Bis(ethylbenzene)molybdenum adsorbed on a full inhibitor layer of acetylacetone (enol) (bound by Hacac → C5H7O2* + ½ H2; 3.4 per nm²) on TiN(100) (clean surface) (1.78 nm² cell) was studied in r2SCAN+rVV10, where its shortest carbon–hydrogen distance, from the molecule to an inhibitor equals 2.58 Å, its height of the precursor Mo atom above the topmost heavy atom of the undisturbed layer equals 4.1 Å and its adsorbate net charge from Bader analysis equals 0.00 e.

Within r2SCAN+rVV10, tetragonal (P42/nmc) Hf0.5Zr0.5O2 with Al on 6.25% of the cation sites and compensating vacancies on 1.56% of the O sites (clamped to the polar phase's (111) plane at +2% biaxial strain, in its own lowest orientation, one quasi-random Hf15Zr15Al2O63 cell) (remark: this method missed its lab check; the tetragonal cell is distorted, and is tetragonal only on average) is found to have a mean static k value at fixed strain of 40.4, a clamped out-of-plane static dielectric constant, with the fourfold axis tilted about 55° from the normal of 34.0, a smallest principal component of the clamped static dielectric tensor of 18.3, an intermediate principal clamped static permittivity ε^S of 40.2 and a greatest principal value of the static relative permittivity tensor at zero strain change of 62.8.

Within r2SCAN meta-GGA, an O atom (bonded to 1 In and 2 Zn; 1.72 Å from the defect) at interstitial H (charge -1; as a hydroxyl; nearest metals Zn at 2.6 Å, In at 2.8 Å, In at 2.8 Å, Zn at 2.9 Å and Zn at 3.1 Å) in low-density amorphous InGaZnO$_{4}$ (4.75 g/cm³) (remark: not checked against measurements; a learned potential made the glass; it may ionize in a larger cell; metals trap two of the electrons, and in HSE06 such forms are almost never as stable as charge +1; without the cell's charged background, about 0.2 eV higher per unit of positive charge; with the core hole its sign may differ) is found to have an O 1s binding energy shift in the initial-state approximation, relative to the O mean in the pristine film of -0.61 eV and an initial-state contribution to the O 1s binding energy shift, referenced to the same atom with no defect present of 0.01 eV.

A Zn atom (bonded to 4 O; 3.96 Å from the defect) at an O vacancy holding two H (charge 0; as two H on metals; the missing O was bonded to 2 Ga and 1 Zn; nearest metals Ga at 1.8 Å, Zn at 2.0 Å, Zn at 2.5 Å, Zn at 2.6 Å and Zn at 3.5 Å) in amorphous Ga-Zn oxide (Ga:Zn = 1:2) was studied in LAK on r2SCAN geometries (remark: such values missed their lab check; a learned potential made the glass; includes a lasting rearrangement of the glass), where its ⁶⁷Zn NQCC (C_Q) equals 30.8 MHz.